Simulation summary

## α-silicon nitride, boron interstitial defect
hybrid DFT (HSE06) results
remark: the guest may have taken a host atom's site
distance between B and its nearest neighbor N in the +1 charge state: 1.49 Å